1. NaSbSe2 (space group C2/c), (221) surface: r2SCAN+rVV10 surface energy 0.3 J/m2